DFT results

InPbCsF6 (space group Imma)
functional: r2SCAN shifted to the HSE06 gap
real part of the refractive index for E ∥ a at 589 nm: 1.58
real part of the refractive index for E ∥ b at 589 nm: 1.60
RI at 589 nm (along c): 1.58